First-principles data

With r2SCAN+rVV10, we obtain for the TiRe(110) (Pm-3m)/MnTiO3(10-14) (R-3) interface (remark: this method failed a lab check: work of separation) a work of separation of 2.34 J/m².